DFT results

With r2SCAN, we obtain for MoP<sub>3</sub> (space group Pnma) a formation energy of -0.34 eV/atom.
With r²SCAN+rVV10, we obtain for NaZr<sub>2</sub>H<sub>3</sub>O<sub>3</sub> (space group R3m) a calculated least direct gap of 3.26 eV.